According to hybrid DFT (HSE06), a V_Si-3H complex near the HfO2/Si(001) interface (interface 1 (HfO2 on the upper Si(001) face), 3.1 Å into the Si) (remark: one site in one model; includes a wider rearrangement of the stack; the carrier is trapped on other atoms nearby; not checked against measurements) has a total detachment energy of 3 H to free atoms at unchanged charge state +1 of 7.96 eV.
At the hybrid DFT (HSE06) level, Ag on Ga's site in wurtzite GaN [P63mc] (charge -1, spin 1/2, about C3v symmetry, nucleus: N with 3 Ga at 1.92 to 1.93 Å and 1 Ag at 2.14 Å, with the most spin) shows a ¹⁴N isotropic hyperfine coupling constant of 32.0 MHz, a ¹⁴N anisotropic hyperfine constant b (A∥ = a + 2b) of 20.1 MHz, a quadrupolar coupling constant CQ for nitrogen-14 of 2.22 MHz, a quadrupolar asymmetry parameter ηQ of 0.00, a local spin population from Voronoi analysis of 0.403 electrons and a s-projected spin magnetization within the atom's PAW sphere of 0.016 electrons.
At the HSE06 on r2SCAN geometries level, a Zn atom (bonded to 4 O at 1.94 to 2.11 Å) in amorphous InGaZnO_x (In/Ga/Zn molar ratio 2/1/1) (quenched sample no. 8, free of defects) (remark: such values missed their lab check; a learned potential made the glass) shows a ⁶⁷Zn C_Q of 21.9 MHz.
According to PBEsol on r2SCAN+rVV10 geometries, a free-standing (100) film of 8 cation layers cut from anatase (I41/amd) TiO2 (2×1 cell, with 4 NH3 taken up on each face per 72 Å² cell) (remark: not checked against measurements) has a surface energy per unit area (mean of both faces, relative to the crystal and free NH3 at 0 K) of 0.1 J/m2 and an adsorption energy per NH3 relative to the bare film (negative if favorable) of -0.706 eV.
At the RPBE//rev-vdW-DF2 level, CH2 adsorbed on Ru(0001) precovered with 0.6 cymene per nm² (1.59 nm² cell, cymene: p-cymene) (remark: the same calculation in rev-vdW-DF2 missed its lab check on clean surfaces; the clean surface's cell may differ in width) shows a change in E_ads with respect to the pristine surface (positive = less strongly bound) of 0.08 eV.
According to PBEsol ΔSCF on r2SCAN+rVV10 geometries, an N atom (in a molecule with no bond to the surface; bonded to 2 C and Ta; N-C 1.44 to 1.45 Å, N-Ta 2.04 Å; one of 4 alike) of intact adsorbed Ta(NMe2)5 on H-covered Si(100)-p(2×1) with all dimers doubly occupied (one H per dimer Si) (coverage 0.85 × 10¹⁴ cm⁻²) (remark: its lab check passed, but had no case like this) has a N 1s core ionization energy (relative to the vacuum level of the surface with no adsorbate, calibrated using one experimental peak) of 402.09 eV.
According to r2SCAN+rVV10, antipolar orthorhombic (Pbca) HfO2 with Sc on 3.12% of the cation sites and P on 3.12% of the cation sites (stress-free, one quasi-random Hf30ScPO64 cell) has a volume/cation of 33.01 Å3.
At the HSE06 on r2SCAN geometries level, an O atom (bonded to 2 In and 2 Ga; 3.89 Å from the defect) at an O vacancy (charge +2; the missing O was bonded to 2 In and 2 Zn; nearest metals Zn at 2.1 Å, In at 2.2 Å, In at 2.6 Å, Zn at 2.8 Å and Zn at 3.1 Å) in amorphous InGaZnO_x (In/Ga/Zn molar ratio 5/1/6) (remark: such values missed their lab check; a learned potential made the glass) shows a ¹⁷O quadrupolar coupling constant C_Q of 2.80 MHz.
At the optB88-vdW//rev-vdW-DF2 level, Al(iPr-amd)I2* → AlI2* + iPr-amd* on Ni2Al3(10-11) (Al-terminated) (iPr-amd: N,N'-diisopropylacetamidinate) (remark: this method puts whole depositions too far uphill) shows an energy change of the surface reaction, each species adsorbed on its own of -0.35 eV.
According to r2SCAN+rVV10//rev-vdW-DF2, cod dissociation from adsorbed IrO(cod) on Ir(100) (cod: 1,5-cyclooctadiene) (remark: the same calculation in rev-vdW-DF2 missed its lab check; further bonds break past the saddle) has an activation energy from the adsorbed reactant of 2.55 eV.
At the RPBE on rescaled r2SCAN geometries level, an interstitial Cl atom (Cl_i) in columbium [Im-3m] (P_Cl2 = 1 bar, solid solution only, compounds not considered) (remark: not checked against measurements) shows a log10 of the chlorine solubility (atoms per host atom) at 100 °C of -24.1, a log10 of the chlorine solubility (atoms per host atom) at 400 °C of -15.4 and a log10 of the chlorine solubility (atoms per host atom) at 800 °C of -11.2.
At the LAK on r2SCAN geometries level, an O atom (bonded to 1 Ga and 3 Zn; 3.69 Å from the defect) at interstitial H (charge -1; as a hydroxyl; nearest metals Ga at 2.2 Å, Ga at 2.5 Å, Zn at 2.6 Å, Zn at 2.6 Å and Zn at 2.9 Å) in amorphous Ga-Zn-O with Ga:Zn = 1:5 (remark: such values missed their lab check; a learned potential made the glass; it may ionize in a larger cell; metals trap two of the electrons, and in HSE06 such forms are almost never as stable as charge +1) shows a ¹⁷O quadrupolar coupling constant C_Q of 3.28 MHz.
According to DD-r2SCAN, Y on La's site next to Y on La's site in hexagonal La2O3 [P-3m1] (in its lowest form at each charge) (remark: not checked against measurements) has an Ω_rel at q = 0 of -14.3 Å3, a dE_f/dε for biaxial strain in the (001) plane, tension positive, q = 0 of 152 meV/%, a lowest slope of formation energy vs. tensile strain among defect orientations, uniaxial stress along [100], charge 0 of 29 meV/% and a rate of change of the formation energy with uniaxial-stress tensile strain along [100], q = 0, highest value over orientations of 30 meV/%.
At the transition-state theory on r2SCAN on r2SCAN+rVV10 geometries level, one Ar atom in a-MgSiO3 (remark: not checked against measurements; a learned potential made the glass; uncertain by an order of magnitude or more; a real film may be far more permeable; in some cells a lower path may be missing, or one of the path's saddles is unconfirmed, so the barrier may be too low) shows a 5-cell median of log₁₀ permeability at 25 °C in the dilute limit, with permeability in mol·m/(m²·s·Pa) of -76.8, a 5-cell median of log₁₀ permeability at 200 °C in the dilute limit, with permeability in mol·m/(m²·s·Pa) of -53.7, a 5-cell median of log₁₀ permeability at 400 °C in the dilute limit, with permeability in mol·m/(m²·s·Pa) of -42.0 and a 5-cell median of log₁₀ permeability at 900 °C in the dilute limit, with permeability in mol·m/(m²·s·Pa) of -30.1.
At the LAK on r2SCAN geometries level, a Zn atom (neighbours O at 1.94, 1.96 and 2.01 Å; H at 1.78 Å; nearest metal In at 2.86 Å; 1.78 Å from the defect) at an O vacancy with one H 3.4 Å away (charge 0; as H on metal; the missing O was bonded to 1 In, 2 Ga and 1 Zn; the metals nearest to the vacant site are In at 1.8 Å, Zn at 2.0 Å, Ga at 2.5 Å, Ga at 3.2 Å and Ga at 3.3 Å) in amorphous InGaZnO_x (In/Ga/Zn molar ratio 1/2/1) (remark: not checked against measurements; a learned potential made the glass; the isotropic part lacks core polarization; this form is never the stable one in HSE06) shows an A_iso(⁶⁷Zn) of 14.5 MHz, a ⁶⁷Zn hyperfine principal value (smallest in magnitude) of 6.3 MHz, a ⁶⁷Zn hyperfine principal value (intermediate in magnitude) of 7.8 MHz and a principal ⁶⁷Zn HFCC (largest in magnitude) of 29.6 MHz.
According to hybrid DFT (HSE06), the F–H complex (F_O–H_i) in theta-aluminium oxide (charge +1, spin 1/2, on the O site with 3 Al at a mean 1.83 Å, about C1 symmetry, nucleus: O with 3 Al at 1.73 to 1.84 Å, 2.51 Å from the atom with the most spin) (remark: this charge is never the stable one) has a principal component of A(¹⁷O) with the smallest absolute value of -29.9 MHz, a ¹⁷O A-tensor eigenvalue of intermediate magnitude of -30.1 MHz, a largest-magnitude principal value of the ¹⁷O hyperfine tensor of -53.4 MHz and a core contribution to the ¹⁷O Fermi contact term of 5.61 MHz.